1. MgAg2GeS4 (space group I-4), (100) surface, 8.5 Å film: LDA E_vac − E_CBM 4.88 eV
2. ordered ZrS0.5Se1.5 (space group Pmn2_1), two-dimensional crystal, 2-layer stack: r²SCAN+rVV10 (remark: doubtful) E_vac − E_CBM 5.21 eV
3. (11-20)-oriented Zn2BeSeTe2 surface (space group P3m1), 4.1-Å-thick slab: HISS E_vac − E_CBM 2.57 eV
4. (010)-oriented In3BAs2Sb2 surface (space group Cm), 8.4-Å-thick slab: GGA-PBEsol E_vac − E_CBM 4.07 eV
5. (110)-oriented Sn2CaS3 surface (space group I4/mmm), 8.6-Å-thick slab: rev-vdW-DF2 E_vac − E_CBM 3.45 eV
6. BiSb2GaTe6 (space group Cm), two-dimensional crystal, 2-layer stack: r²SCAN+D3(BJ) E_vac − E_CBM 4.41 eV
7. BaSrCa2Sb2O (space group I4mm), (100) surface, 9.6 Å film: HISS E_vac − E_CBM 2.09 eV
8. SiO2, thin film exposing the (10-11) face, ≈14 Å thick, O → Se substitution at the outermost O sites: r²SCAN E_vac − E_CBM 4.61 eV
9. (010)-oriented MgCN2 surface (space group Pnma), 8.1-Å-thick slab: r²SCAN+rVV10 E_vac − E_CBM 1.58 eV
10. (11-20)-oriented Ca2AsI surface (space group R-3m), 10.8-Å-thick slab: r²SCAN E_vac − E_CBM 2.33 eV
11. (110)-oriented CuAsO4 surface (space group I4_1md), 9.0-Å-thick slab: GGA-PBEsol E_vac − E_CBM 7.44 eV
12. AgScP2Se6 (space group P-31c), two-dimensional crystal, 2-layer stack: TASK E_vac − E_CBM 3.58 eV
13. Sc2Se3 (space group R-3m), two-dimensional crystal, 1 monolayer: rVV10 E_vac − E_CBM 4.95 eV
14. V2Pt3S3Se7, sheet: HSE06 (remark: doubtful) E_vac − E_CBM 4.92 eV
15. Ca3Al2O6 (space group I4/mmm), (101) surface, 10.8 Å film: GGA-PBEsol E_vac − E_CBM 2.15 eV
16. TlBeSbCl6 (space group P3), two-dimensional crystal, 2-layer stack: rev-vdW-DF2 (remark: doubtful) E_vac − E_CBM 2.13 eV
17. (100)-oriented ordered In0.4Al0.6P surface (space group C2), 4.4-Å-thick slab: r²SCAN E_vac − E_CBM 3.96 eV
18. ThSe2Cl2 (space group C2/m), two-dimensional crystal, 1 monolayer: HSE12 E_vac − E_CBM 3.50 eV
19. (010)-oriented Ge3O4 surface (space group Pbam), 8.4-Å-thick slab: r²SCAN+rVV10 E_vac − E_CBM 3.91 eV
20. SnPt2Se6, Pb substituting for Sn in a sheet, 1 in 4: vdW-DF-cx E_vac − E_CBM 4.61 eV
21. (110)-oriented CaNaP surface (space group F-43m), 19.0-Å-thick slab: GGA-PBEsol E_vac − E_CBM 2.47 eV
22. ZnO (space group Pbca), (010) surface, 9.6 Å film: vdW-DF2 E_vac − E_CBM 5.10 eV [experiment: ZnO (P63mc): electron affinity 4.3 eV (quoted as conduction band energy)]
23. (110)-oriented BiAsSe surface (space group Pnma), 5.2-Å-thick slab: GGA-PBEsol E_vac − E_CBM 3.68 eV
24. (010)-oriented ordered In0.2Ga0.8P0.8As0.2 surface (space group Cm), 5.9-Å-thick slab: r²SCAN E_vac − E_CBM 4.83 eV
25. (100)-oriented ordered Hf0.5Zr0.5SnS4 surface (space group I-4m2), 8.3-Å-thick slab: SCAN+rVV10 E_vac − E_CBM 5.43 eV
26. (110)-oriented PbCO2Cl surface (space group C2/m), 12.4-Å-thick slab: BLYP E_vac − E_CBM 3.22 eV
27. (010)-oriented ordered Mg0.25Zn0.75Se0.25Te0.75 surface (space group Cm), 8.5-Å-thick slab: BEEF-vdW E_vac − E_CBM 3.74 eV
28. (100)-oriented ordered In0.8Ga0.2P0.4As0.6 surface (space group C2), 9.3-Å-thick slab: HSE06 E_vac − E_CBM 3.37 eV
29. ThTlTe2Br (space group P21/m), (100) surface, 9.1 Å film: TASK E_vac − E_CBM 3.67 eV
30. Na2PtS2 (space group Cmc21), (100) surface, 5.3 Å film: HISS (remark: doubtful: the k-mesh, or the interpolation on it, may be too coarse) E_vac − E_CBM 4.66 eV
31. (010)-oriented ordered Mg0.2Cd0.2Hg0.6Te surface (space group Imm2), 4.6-Å-thick slab: AM05 E_vac − E_CBM 3.32 eV
32. (110)-oriented CdPb4S5 surface (space group I4), 19.4-Å-thick slab: r²SCAN+rVV10+SOC E_vac − E_CBM 3.65 eV